DFT results

With HSE06+D3, we obtain for Ar (Fm-3m) (at 2 gigapascals) a volume of 30.9 Å³/atom.
Calculations on Fe3Pt2Rh (P3m1) with HSE06 yield a calculated band gap of 0.00 eV.
Calculations on N4Sc3Zr2 (R-3m) with N12 yield a formation energy of -1.58 eV/atom.
Calculations on Pd3S (Cmcm) (-2% (010) biaxial strain) with r²SCAN yield a density of states within about 0.2 eV of the Fermi level of 0.317 states/eV per atom, an energy relative to the unstrained cell of 6.616 meV/atom and a mean in-plane stress, positive in tension of -3.475 GPa.
Calculations on Fe2SiZn (P4/mmm) with LDA yield a density of states within about 0.2 eV of the Fermi level of 0.937 states/eV per atom, a mean Fermi velocity of 2.777 10⁵ m/s, a spin polarisation near the Fermi level of -60.63 %, a largest spin moment on one atom of 0.650 μB, a magnetocrystalline anisotropy (positive for an easy axis) of 0.025 meV/atom and a magnetocrystalline anisotropy per volume (positive for an easy axis) of 0.361 MJ/m³.
With r²SCAN, we obtain for AlCuIrNi (Pmmm) a volume of 12.3 Å³/atom.
With BEEF-vdW, we obtain for GaHgSSe (P6_3mc) a formation energy of -0.17 eV/atom.
With PBEsol, we obtain for AgPt4Sb3Sr2 (P-4m2) (remark: doubtful) a density of states within about 0.2 eV of the Fermi level of 0.393 states/eV per atom.